First-principles data

crystal & space group & system & theory & remark & result \\
\hline
intermetallic WMoRuCo5 & C2 & - & PET-OMat-S (machine-learned potential) & - & bulk modulus B_0 245 GPa \\
CrFeNi6 & P4/mmm & - & MEAM (force field) & - & lowest zone-centre optic mode frequency (negative when imaginary) 140.7 1/cm \\
NaUO3 & Pm-3m & - & PBEsol & - & Poisson's ratio ν_H in the Hill approximation 0.310; v_L (polycrystal) 5.810 km s⁻¹; v_t (polycrystal) 3.047 km s⁻¹; Debye temperature derived from elastic moduli 407.8 K \\
Fe8Ag & I4/mmm & - & r²SCAN & - & electronic density of states near the Fermi level (within about 0.2 eV) 0.654 states/eV per atom; spin polarisation of the electronic states near the Fermi level -61.26 %; maximum site-projected spin moment 2.840 μB \\
C4H16Cl6N2Pt & Immm & -2.4% uniaxial strain along [100], other dimensions held & mBEEF & - & calculated min. direct gap 2.449 eV \\
Pb4Se3SnTe2 & R3m & +1.5% biaxial strain in the (11-20) plane & HSE06 & doubtful: the cells may differ in a second way, such as a distortion that only some of them made, so their differences needn't come from the stated change & calculated band gap 0.8 eV \\
intermetallic Ir9Pt & P-6m2 & - & optB88-vdW & - & electronic density of states near the Fermi level (within about 0.2 eV) 1.262 states/eV per atom \\
titanium niobium cobalt germanide (Ti2NbCo4Ge4) & Immm & +1.5% biaxial strain in the (010) plane & r²SCAN & - & lattice constant a 3.745 Å; unit-cell parameter b 6.422 Å; c-axis lattice parameter 12.59 Å; D_calc 7.840 g/cc; mean distance to the closest neighbouring atom 2.425 Å; shortest center-to-vertex distance in the Ti coordination polyhedron 2.709 Å \\
intermetallic Co7Pd & Imm2 & - & MACE-MPA-0 (machine-learned potential) & without LO-TO splitting & top zone-centre optical mode 267 1/cm \\
Fe2YO & Imma & -1.5% uniaxial strain along [010] & HSE06 & - & maximum site-projected spin moment 2.591 μB \\
barium lanthanum tantalum oxide (Ba2LaTaO6) & R-3 & - & r2SCANh & doubtful: the cell's symmetry or starting geometry may have kept it from a lower structure & calculated min. direct gap 5.111 eV \\
potassium gold phosphide (K5AuP2) & R-3m & - & rSCAN & doubtful: it includes the strain energy of another functional's geometry & ΔE_f -0.5 eV atom⁻¹ \\
intermetallic CaLa2Ag6 & P6/mmm & - & OFR2 & - & electronic density of states near the Fermi level (within about 0.2 eV) 0.754 states/eV per atom \\
Cd2CsH3O10S2 & C2/m & on the lattice of CsH3Cu2S2O10 & r²SCAN & - & Debye temperature derived from elastic moduli 300.2 K \\
GeIr2LaSi & I4mm & - & r²SCAN & - & electronic density of states near the Fermi level (within about 0.2 eV) 0.326 states/eV per atom \\
tantalum vanadium carbide (Ta2V2C3) & R3m & - & revTPSS & doubtful: it includes the strain energy of another functional's geometry & ΔE_f -0.6 eV atom⁻¹ \\